Calculated properties

We ran r2SCAN on tetragonal Cu3AsO4 [I-42m, tetragonal] and found that its states at the Fermi level is 0.25 per eV per atom. We ran r2SCAN on cubic Nd4MgIr [F-43m, cubic] and found that its states at the Fermi level is 0.73 per eV per atom. When tetragonal FeCoRhPt [I-4m2, tetragonal] is calculated with r2SCAN, the states at the Fermi level is 0.58 per eV per atom. We ran r2SCAN on La3Ga5TaO14 [P321] and found that its states at the Fermi level is 0.15 per eV per atom. We ran r2SCAN on tetragonal Zr2Pt9Sb [P4/mmm, tetragonal] and found that its states at the Fermi level is 0.30 per eV per atom. When tetragonal YPt2Au [P4/mmm, tetragonal] is calculated with r2SCAN, the states at the Fermi level is 0.20 per eV per atom. When ZrTiCo2Ir2Zn2 [P-4m2] is calculated with r2SCAN, the states at the Fermi level is 0.28 per eV per atom. When MoCrRuPt [Pmmm] is calculated with r2SCAN, the states at the Fermi level is 0.72 per eV per atom.